Simulation summary

Formula; Symmetry; Case; Method; Result
SrAgO2; P4/mmm; under uniaxial strain of +1.6% in the [001] direction; BEEF-vdW; "N(E) within ~0.2 eV of EF 0.170 states/eV per atom; Fermi velocity averaged over the Fermi surface 7.734 10⁵ m/s; E_strained − E_unstrained 1.334 meV/atom; stress along the uniaxial loading direction (positive for tension) 1.898 GPa"
ScRhAu2; P4/mmm; under uniaxial strain of +1.5% in the [110] direction; AM05; "N(E) within ~0.2 eV of EF 0.147 states/eV per atom; E_strained − E_unstrained 1.548 meV/atom; stress along the uniaxial loading direction (positive for tension) 2.093 GPa"
BaCu4As2; R-3m; -; AM05; N(E) within ~0.2 eV of EF 0.268 states/eV per atom
CuGe2P3; Imm2; -; DFT-PBEsol; "N(E) within ~0.2 eV of EF 0.083 states/eV per atom; Hill shear modulus 51.75 GPa; VRH Young's modulus 129.9 GPa; Poisson's ratio (Hill) 0.256; speed of sound (longitudinal, polycrystalline) 5.986 km/s; polycrystalline shear wave velocity 3.431 km/s"